Simulation summary

With rev-vdW-DF2, we obtain for an adlayer of NO on W(110) (1.14 nm² cell) an electron work function at a surface coverage of 7.0 nm⁻² of 6.36 eV, a Bader net charge per adsorbed species (mean) at 7.0/nm² of -1.24 e, an electron work function at a surface coverage of 8.8 nm⁻² of 6.28 eV, a Bader net charge per adsorbed species (mean) at 8.8/nm² of -0.99 e, an electron work function at a surface coverage of 10.5 nm⁻² of 6.67 eV and a Bader net charge per adsorbed species (mean) at 10.5/nm² of -0.94 e.
With rev-vdW-DF2, we obtain for lone nickel adatom on suspended monolayer 1H-TaS2 with a tantalum monovacancy (adsorption minimum, periodically repeated 47-atom sheet) an electron work function at the surface on the atom's side of 5.94 eV.
Calculations on pseudomorphic Ru on monolayer h-BN (θ = 1 ML) with r2SCAN+rVV10 yield a work function of 5.55 eV, a shortest distance between the first layer and substrate N atoms of 3.47 Å, a Bader partial charge per atom in the first layer of 0.00 e, a magnitude of the topmost atomic layer's Hirshfeld magnetic moment per atom (spin only) of 1.41 μB and a first moment of the top layer's d-projected DOS relative to EF of -1.45 eV.
Calculations on atomic N adlayer on Cu(111) (0.9 nm² surface supercell) with rev-vdW-DF2 (remark: the surface itself rearranges; at best metastable in rev-vdW-DF2; may be far too high, as forms that rebuild the surface were set aside) yield an electron work function at a surface coverage of 8.9 nm⁻² of 5.26 eV, a Bader net charge per adsorbed species (mean) at 8.9/nm² of -1.08 e, an electron work function at a surface coverage of 11.1 nm⁻² of 5.64 eV and a Bader net charge per adsorbed species (mean) at 11.1/nm² of -1.03 e.
Calculations on a freestanding 1.9-nm-thick (110)-oriented thin film of RuAl (Pm-3m, cubic) (9 atomic layers thick, top surface covered by an ordered fluorine overlayer at 7.9 atoms nm⁻²) with r²SCAN (remark: this method missed its lab check on elements' work functions) yield an electron work function W, mean of the top and bottom sides of 4.88 eV.
With r²SCAN, we obtain for a freestanding [0001]-oriented nanowire, 0.56 nm in diameter, of Pd2Si (P-62m, hexagonal) (6-atom Pd4Si2 repeat unit) (remark: this method missed its lab check on elements' work functions; partly reconstructed from the ideal cut; may not be converged in k-points) a work function of 3.95 eV.
Calculations on Rh(111) carrying a 1,3-cyclohexadiene adlayer (1.57 nm² cell, chd: 1,3-cyclohexadiene) with rev-vdW-DF2 (remark: at best metastable in rev-vdW-DF2; a forced packing, past saturation) yield an electron work function at a surface coverage of 4.5 nm⁻² of 3.70 eV and a Bader net charge per adsorbed species (mean) at 4.5/nm² of -0.24 e.
Calculations on one Y atom on free-standing graphene with a divacancy whose 4 rim atoms are replaced by N and O in turn (where it lands, in a periodic sheet of 70 atoms) with r2SCAN+rVV10 yield an electron work function at the surface on the atom's side of 4.10 eV.